{"formula": "In-Ga-O in the amorphous phase (In:Ga at. ratio 2:1)", "case": "O atom (neighbours In at 2.16 Å (which has 5 O), In at 2.18 Å (5 O), In at 2.24 Å (5 O), In at 2.44 Å (6 O); 2.33 Å from the defect) at an O vacancy holding one H (charge +1; as H on metal; the missing O was bonded to 2 In and 1 Ga; nearest metals Ga at 1.9 Å, In at 2.3 Å, In at 2.6 Å, In at 3.2 Å and In at 3.4 Å)", "xc": "HSE06 ΔSCF on r²SCAN geometries", "remark": "not checked against measurements; a learned potential made the glass; without the cell's charged background, about 0.2 eV higher per unit of positive charge", "oxygen 1s core-level binding energy minus its mean value in the film without defects [eV]": 0.42}
{"formula": "GeO2/Ge(001) system with nitrogen incorporation", "case": "O atom (bonded to 1 P at 1.64 Å and 1 Ge at 1.75 Å with an angle of 120°; bonded to the added P; 5.2 Å into the amorphous GeO2 from the interface) at a Ge dangling bond (backed by three O) with P in place of the Ge (charge 0; 5.1 Å into the amorphous GeO2 from the interface) in a stack", "xc": "PBEsol ΔSCF on HSE06 geometries", "remark": "atoms' shifts narrowly missed their lab check; one small model of the interface", "O 1s core-level shift with respect to the mean binding energy in the interior of a-GeO2 without the defect [eV]": 0.06, "initial-state component of the O 1s binding-energy shift, referenced to the average peak position inside the pristine a-GeO2 [eV]": -0.01, "O 1s CLS, screening part (ref. mean line inside defect-free a-GeO2) [eV]": 0.07}
{"formula": "MgO", "case": "vacancy–gallium defect pair (V_Mg–Ga_Mg), charge -1, atom: O with 1 Ga at 1.96 Å and 4 Mg at 2.00 to 2.15 Å, 2.0 Å from the defect", "xc": "r²SCAN ΔSCF", "remark": "such values missed their lab check", "ΔBE(O 1s) vs. defect-free bulk [eV]": -0.51, "O 1s initial-state CLS vs. defect-free bulk [eV]": -0.34, "screening contribution to the O 1s binding-energy shift with respect to the pristine crystal [eV]": -0.17}
{"formula": "amorphous In-Ga-Zn-O (In:Ga:Zn = 2:1:3)", "case": "O atom (neighbours Zn at 1.94 Å (which has 4 O), Ga at 1.96 Å (5 O), Zn at 2.03 Å (4 O), Zn at 2.06 Å (5 O); 3.04 Å from the defect) at an O vacancy holding one H (charge +1; as H on metal; the missing O was bonded to 1 In and 2 Zn; nearest metals Zn at 1.8 Å, In at 2.0 Å, Zn at 2.6 Å, Zn at 3.4 Å and Zn at 3.4 Å)", "xc": "LAK ΔSCF on r²SCAN geometries", "remark": "not checked against measurements; a learned potential made the glass; without the cell's charged background, about 0.2 eV higher per unit of positive charge", "oxygen 1s core-level binding energy minus its mean value in the film without defects [eV]": 0.67}
{"formula": "amorphous In-Ga-Zn oxide (In:Ga:Zn = 3:2:1)", "case": "O atom (neighbours Ga at 1.91 Å (which has 4 O), Ga at 2.02 Å (6 O), In at 2.16 Å (4 O), In at 2.29 Å (6 O); 2.45 Å from the defect) at interstitial H (charge -1; as H on metal; nearest metals Ga at 1.7 Å, In at 2.1 Å, In at 2.1 Å, In at 2.9 Å and Ga at 3.2 Å)", "xc": "HSE06 ΔSCF on r²SCAN geometries", "remark": "not checked against measurements; a learned potential made the glass; usually not the lowest form at this charge; without the cell's charged background, about 0.2 eV higher per unit of positive charge", "oxygen 1s core-level binding energy minus its mean value in the film without defects [eV]": 0.14}
{"formula": "amorphous Ga-Zn oxide (Ga:Zn = 1:2)", "case": "O atom (neighbours Zn at 1.80 Å (which has 3 O), Ga at 1.89 Å (4 O), Zn at 1.99 Å (5 O), Zn at 2.16 Å (4 O); 3.59 Å from the defect) at an O vacancy (charge +2; the missing O was bonded to 1 Ga and 3 Zn; nearest metals Zn at 2.5 Å, Zn at 2.7 Å, Zn at 2.8 Å, Zn at 2.9 Å and Ga at 3.0 Å)", "xc": "r²SCAN ΔSCF", "remark": "not checked against measurements; a learned potential made the glass; includes a lasting rearrangement of the glass; without the cell's charged background, about 0.2 eV higher per unit of positive charge", "oxygen 1s core-level binding energy minus its mean value in the film without defects [eV]": 0.01}
{"formula": "Al2O3/As-terminated In0.5Ga0.5As(001)", "case": "added O atom (bonded to 1 Ga at 1.82 Å and 1 In at 2.03 Å with an angle of 132°; 1.6 Å into the In0.5Ga0.5As from the interface) at an As dangling bond (backed by one As, one Ga and one In) with O in place of the As (charge -2; 1.6 Å into the In0.5Ga0.5As from the interface) in a stack", "xc": "PBEsol ΔSCF on HSE06 geometries", "remark": "atoms' shifts narrowly missed their lab check; one small model of the interface; the alloy is an ordered stand-in; includes a wider rearrangement of the stack; includes this model's interface dipole", "O 1s core-level shift with respect to the mean binding energy in the interior of a-Al2O3 without the defect [eV]": -3.71, "initial-state component of the O 1s binding-energy shift, referenced to the average peak position inside the pristine a-Al2O3 [eV]": -1.91, "O 1s CLS, screening part (ref. mean line inside defect-free a-Al2O3) [eV]": -1.80}
{"formula": "amorphous In-Ga-Zn-O (In:Ga:Zn = 5:1:6)", "case": "O atom (neighbours Ga at 1.86 Å (which has 4 O), Zn at 2.01 Å (4 O), Zn at 2.04 Å (4 O), In at 2.23 Å (4 O); 3.32 Å from the defect) at an O vacancy with one H 3.3 Å away (charge -1; as H on metal; the missing O was bonded to 2 In and 2 Zn; the metals nearest to the vacant site are In at 1.6 Å, Zn at 1.8 Å, Zn at 2.0 Å, Zn at 2.3 Å and Zn at 3.6 Å)", "xc": "r²SCAN ΔSCF", "remark": "not checked against measurements; a learned potential made the glass; it may ionize in a larger cell; metals trap two of the electrons, and in HSE06 such forms are almost never as stable as charge +1; without the cell's charged background, about 0.2 eV higher per unit of positive charge", "oxygen 1s core-level binding energy minus its mean value in the film without defects [eV]": 0.29}
{"formula": "amorphous Al2O3/amorphous InGaZnO4 heterostructure", "case": "O atom (bonded to 1 S at 1.71 Å, 1 Al at 1.84 Å and 1 In at 2.15 Å; bonded to the added S; at the interface) at an O vacancy with added S (charge +2; 0.7 Å into the amorphous InGaZnO4 from the interface) in a stack", "xc": "HSE06 ΔSCF", "remark": "atoms' shifts narrowly missed their lab check; one small model of the interface; includes a wider rearrangement of the stack; atoms move off their sites", "O 1s binding energy shift with respect to the same atom without the defect [eV]": 2.45}
{"formula": "In-Ga-O in the amorphous phase (In:Ga at. ratio 1:5)", "case": "O atom (of a hydroxyl; neighbours Ga at 2.00 Å (which has 5 O), In at 2.17 Å (6 O), In at 2.43 Å (5 O); H at 0.981 Å; 0.98 Å from the defect) at an O vacancy holding two H (charge +2; as one H on metal and a hydroxyl; the missing O was bonded to 3 Ga; nearest metals Ga at 1.9 Å, Ga at 2.2 Å, Ga at 2.3 Å, In at 3.5 Å and Ga at 3.7 Å)", "xc": "HSE06 ΔSCF on r²SCAN geometries", "remark": "a learned potential made the glass; without the cell's charged background, about 0.2 eV higher per unit of positive charge", "oxygen 1s core-level binding energy minus its mean value in the film without defects [eV]": 1.38}
{"formula": "adsorbate-free Pd(111)", "case": "O atom (bonded to 3 Pd of the surface) of reacted O3 (split into O2 (on Pd) and O (on Pd)), adsorbate coverage of 0.95 per nm²", "xc": "RPBE ΔSCF on r²SCAN+rVV10 geometries", "remark": "not checked against measurements; other products may be lower", "O 1s XPS BE shift (ref. O bonded to O in O3 gas, adsorbate-free surface WF added) [eV]": -6.93}
{"formula": "amorphous ZrO2/amorphous Al2O3 heterostructure", "case": "O atom (bonded to 3 Zr at 2.05 to 2.11 Å; 3.4 Å from the defect's centre; 4.9 Å into the amorphous ZrO2 from the interface) at interstitial H (charge +1; 4.1 Å into the amorphous ZrO2 from the interface) in a stack", "xc": "HSE06 ΔSCF", "remark": "atoms' shifts narrowly missed their lab check; one small model of the interface", "O 1s binding energy shift with respect to the same atom without the defect [eV]": 0.19}